{"compound": "AlInZnTe4", "space_group": "I-4, #82", "method": "CAM-B3LYP", "calculated widest gap near the Fermi level [eV]": 4.545, "calculated gap between filled and empty levels [eV]": 4.545}
{"compound": "Zn4Cd4SeO7", "space_group": "Cm, #8", "system": "close dopant pair", "method": "DFT-PBEsol", "interaction energy of the pair (negative for attraction) [eV]": -0.695}
{"compound": "WC-type ruthenium monoboride", "system": "Bi substitutional on Ru, 1 out of 18", "method": "DFT-HSE06", "density of states within about 0.4 eV of the Fermi level [states/eV per atom]": 0.212}
{"compound": "Sn5Te6", "space_group": "C2/m, #12", "system": "(110) slab, 18.6 Å slab", "method": "r2SCAN+D3(BJ)-ATM", "calculated band gap [eV]": 0.00}
{"compound": "Ti2ZnSn", "space_group": "P4/mmm", "system": "Sb substituting for Sn, 1 in 8", "method": "DFT-HSE06", "substitution energy [eV]": -0.27}
{"compound": "rhombohedral CuLaO3", "method": "PBEsol+DMFT", "largest lasting moment of a d shell in the paramagnet [μB]": 0.102, "largest instantaneous moment of a d shell [μB]": 0.942}
{"compound": "CuNiZr4", "space_group": "P4/mcc, #124", "method": "DFT-HSE06", "density of states within about 0.4 eV of the Fermi level [states/eV per atom]": 0.858}
{"compound": "Sr8Te3SeH8", "space_group": "C2/m, #12", "method": "BEEF-vdW", "remark": "doubtful: it includes the strain energy of another functional's geometry", "energy of mixing from Sr2TeH2 and Sr2SeH2 in the I4/mmm structure [meV/atom]": 5.320}